DFT results

PET-OMat-S (machine-learned potential) predicts that a (001) slab of monoclinic Cl6 K2 Pu1 (space group C2/m, monoclinic) (12.0 Å film) (remark: doubtful: the cells may differ in a second way, such as a distortion that only some of them made, so their differences needn't come from the stated change) has a surface energy of 0.06 J/m2.
DFT (PBEsol) predicts that a (110) slab of tetragonal Pt4 W1 (space group I4/m, tetragonal) (4.4 Å film) has a surface energy of 2.57 J/m2.
SevenNet-0 (machine-learned potential) gives a (010) slab of orthorhombic Ti1 Zn6 Zr5 (space group Cmmm, orthorhombic) (6.9 Å film) a surface energy of 1.54 J/m2.
r2SCAN+rVV10 predicts that a (100) slab of tetragonal Cr1 Ir2 Rh1 (space group I4̄m2, tetragonal) (7.5 Å film) (remark: doubtful: it includes the strain energy of another functional's geometry) has a surface energy of 3.16 J/m2.
hybrid DFT (HSE06) predicts that a (010) slab of monoclinic Ag5 Se6 Sn1 (space group C2/m, monoclinic) (17.3 Å film) (remark: doubtful: it includes the strain energy of another functional's geometry) has a surface energy of 0.39 J/m2.
r2SCAN+D3(BJ) gives a (100) slab of tetragonal Ba1 Pt2 Zn4 (space group P4₂/mnm, tetragonal) (7.9 Å film) a surface energy of 1.39 J/m2.
hybrid DFT (HSE06) gives the (10-11) surface of Ti6Ni7 (space group R-3m) (4.0 Å film) (remark: doubtful: it includes the strain energy of another functional's geometry) a surface energy of 2.36 J/m2.
DFT (PBEsol) gives a (100) slab of tetragonal As2 Ga1 In2 Sb1 (space group I4̄m2, tetragonal) (4.3 Å film) a surface energy of 0.44 J/m2.
hybrid DFT (HSE06) gives a (010) slab of monoclinic Mo1 N2 W1 Zr1 (space group Cc, monoclinic) (5.2 Å film) (remark: doubtful: it includes the strain energy of another functional's geometry) a surface energy of 2.33 J/m2.
HISS gives the (10-10) surface of MgLaPd (space group P-62m) (19.8 Å film) (remark: doubtful: it includes the strain energy of another functional's geometry) a surface energy of 1.02 J/m2.
DFT (LDA) gives the (100) surface of Ta2Pt (space group I4/mcm) (12.7 Å film) (remark: doubtful: it includes the strain energy of another functional's geometry) a surface energy of 3.05 J/m2.
DFT (PBEsol) predicts that a (101̄0) slab of hexagonal Pt1 Ru4 (space group P6₃/mmc, hexagonal) (9.4 Å film) has a surface energy of 3.03 J/m2.